Simulation summary

The adsorbed product of the step Co(C5H5)(CO)* → Co(C5H5)* + CO* (earlier: CoCp(CO)2 dissociates at its bond to CO) on adsorbate-free Cu (111) facet (adsorbed at a surface density of 1.14 × 10¹⁴ per cm²) was studied in r²SCAN on r²SCAN+rVV10 geometries (remark: may be in another magnetic state; the product may have lower forms), where its work function with the adsorbate equals 4.55 eV. Within r²SCAN on r²SCAN+rVV10 geometries, adsorbed atomic F on TiN(111) slab capped by a complete layer of NH in place of the next N plane (adsorbed at a surface density of 1.08 × 10¹⁴ per cm²) (remark: an idealized termination; a bond of the surface opens) is found to have a work function with the adsorbate of 3.01 eV.